DFT results

| Compound | Symmetry | System | Theory | Remark | Result |
|---|---|---|---|---|---|
| DyFe4Al8 | I4/mmm | double counting: fixed, kelvin: 600 | r2SCAN+DMFT at 600 K with a fixed double counting, paramagnetic | 4f levels left out | paramagnetic DMFT band gap 0.0 eV |
| TiNbAs | Pnma | - | r2SCAN+DMFT at 600 K with a fixed double counting, paramagnetic | - | paramagnetic DMFT band gap 0.0 eV; correlation-induced mass enhancement calculated with DMFT 1.15; coefficient of the T-linear electronic heat capacity per formula unit in DMFT 4.4 mJ/(mol K²); largest equal-time local moment ⟨m_z²⟩^(1/2) from dynamical mean-field theory (DMFT) 1.69 μB; largest long-lived local moment along one axis in paramagnetic DMFT 0.10 μB |
| Fe6GeB2 | Immm | - | r2SCAN+DMFT at 600 K with a fixed double counting, paramagnetic | - | paramagnetic DMFT band gap 0.0 eV; largest equal-time local moment ⟨m_z²⟩^(1/2) from dynamical mean-field theory (DMFT) 2.08 μB; largest long-lived local moment along one axis in paramagnetic DMFT 1.20 μB |
| Sm2FeGe4 | Amm2 | - | PBEsol+DMFT at 600 K with a fixed double counting, paramagnetic | 4f levels left out; 4f moments left out | paramagnetic DMFT band gap 0.0 eV; correlation-induced mass enhancement calculated with DMFT 1.65; coefficient of the T-linear electronic heat capacity per formula unit in DMFT 24.4 mJ/(mol K²); DMFT local moment μ_loc (instantaneous) 1.903 μB; long-time local moment from DMFT 0.91 μB |